DFT results

bilayer of MoSSe (Se-Mo-S from the bottom) on WSe2 in AbA AcA stacking, atomic planes listed from the bottom, A/B/C for anions, layers strained to share one in-plane unit cell by r2SCAN+rVV10 (remark: not checked against measurements) => energy relative to AbA BaB stacking 70.41 meV per unit cell, interlayer distance between facing atomic planes 3.849 Å, dipole potential step (upper vacuum relative to lower vacuum) -742.8 mV
bilayer H-WSTe (top, S-W-Te upward)/MoSe2 (bottom) with stacking order AbA CbC, atomic planes listed from the bottom, A/B/C for anions, layers strained to share one in-plane unit cell by rev-vdW-DF2 (remark: not checked against measurements; sensitive to the choice of valence shells) => energy relative to AbA BaB stacking 10.54 meV per unit cell, interlayer distance between facing atomic planes 3.087 Å
a bilayer of WSSe (S-W-Se from the bottom) on MoSSe (Se-Mo-S from the bottom) midway between AbA BaB and AbA CbC stacking, sites lettered from the bottom, anions in capitals, strained to a common lattice by HSE06-D3(BJ) on r2SCAN+rVV10 geometries (remark: not checked against measurements; sensitive to the layer spacing, which this method didn't relax) => energy relative to AbA BaB stacking 26.52 meV per unit cell